Simulation summary

Formula & Case & Functional & Remark & Doping energy with monoclinic TaON as Ta reservoir and monoclinic HfO$_2$ as product phase [eV per Ta] & Doping-induced shift in the vacuum-level offset (high-E$_{vac}$ side minus low-E$_{vac}$ side, as assigned before doping) [eV] \\
\hline
free-standing (001) slab of monoclinic (P21/c) Hf$_{0.5}$Zr$_{0.5}$O$_2$ with 6 cation layers & Hf and Zr in alternate planes, 2×1 cell, bare, doped with 1 Ta for Hf and 1 N for O per 53 Å² cell, dopants in the second cation layer at the face with the lower vacuum level before doping & r2SCAN+rVV10 & not checked against measurements & 0.426 & 0.21 \\